Calculated properties

ion-pair production in the gas phase (e + GeFCl2 → GeCl2⁺ + F⁻ + e) / CCSD(T)//ωB97X-D3(BJ) (remark: not checked against measurements) / thermochemical reaction threshold ΔE(0 K) 9.99 eV
Nb + Ba system (two neutral atoms in free space), lowest state found, a positive value means Ba is the positive end of the dipole / scalar-relativistic r²SCAN / dipole at 0.35 Å internuclear separation -0.35 D / dipole at 0.4 Å internuclear separation -4.49 D / dipole at 0.45 Å internuclear separation -3.81 D / dipole at 0.5 Å internuclear separation -2.69 D / dipole at 0.6 Å internuclear separation -1.11 D / dipole at 0.7 Å internuclear separation -1.57 D
bare Ru(0001), reaction Ti(NMe2)4 → C8H23N4Ti* + H* (by C-H scission; Ti(NMe2)4 = tetrakis(dimethylamido)titanium) at a full inhibitor layer of acetylacetone (enol) (bound by Hacac → C5H7O2* + ½ H2; 2.5 per nm²), 1.57 nm² cell, gas at 10 Pa / transition-state theory on r²SCAN+rVV10 (remark: not checked against measurements; the inhibitors move aside, over an unknown barrier; with estimated vibrations) / log10 of the pre-exponential factor for the reaction from the adsorbed state in s⁻¹ at 250 °C 8.1 / log10 of the forward rate constant from the adsorbed state (s⁻¹) at 250 °C -4.2
hexagonal gallium mononitride, phosphorus substituting for gallium, q = +2 / HSE06 hybrid DFT / d(P–N) for the 4 closest N atoms 1.69 Å / radial force constant kr between P and each of its 4 nearest N neighbours 12.8 eV/Å²
the aqueous conversion of [Sb(C6H4O2)(OH)(H2O)] (seesaw, singlet, ligand bound by 2 phenolic O) to [Sb(C6H4O2)(OH)(H2O)2] (square pyramidal, singlet, ligand bound by 2 phenolic O), balanced by liquid water; ligand, in any protonation state: catecholate / LC-ωPBE-D3(BJ)/SMD//B3LYP-D4 with no outer waters (remark: not checked against measurements) / standard ΔG at 25 °C 11.5 kJ mol⁻¹
gas-phase dissociation Se(NH2)(OiPr)⁺ → Se(OiPr) + NH2⁺ / ωB97M-V//ωB97X-D3(BJ) (remark: not checked against measurements; the ion is at best metastable) / 0 K dissociation energy 5.72 eV
V2AlC MAX phase (P63/mmc), r2SCAN structure / r2SCAN meta-GGA / resistivity–mean free path product for transport along a, constant-λ approximation 8.83 ×10⁻¹⁶ Ω m² / ρ₀λ product along c (constant mean free path approximation) 31.2 ×10⁻¹⁶ Ω m² / resistivity times electron mean free path (same λ for all states, from the directional mean of the conductivity) 11.6 ×10⁻¹⁶ Ω m²
aqueous cleavage of the Si-O bond of Si(OH)2-O in the ring Si(OH)2O(SiH2O)4 (a cluster model of SiO2) by H3PO4, associative pathway, 3 additional explicit waters, etchant concentration 1 mol/L / LC-ωPBE-D3(BJ)/SMD//B3LYP-D4 (remark: this method missed its lab check; the change with temperature is unreliable) / lg(k/s⁻¹) per bond from Eyring theory at 80 °C and c(etchant) = 1 mol/L 1.7 / lg(k/s⁻¹) per bond from Eyring theory at 160 °C and c(etchant) = 1 mol/L 1.7